Computed values

Crystal & Space group & System & Method & Calculated VBM–CBM gap [eV] \\
\hline
TaNb₂Mn₃ intermetallic & I4/mmm & I4/mmm ordered phase, 67% dissimilar pairs & DFT-PBEsol & 0.00 \\
HfSnS₂Te₂ & Imma & +1.2% isotropic strain within the (001) plane & SCAN & 0.00 \\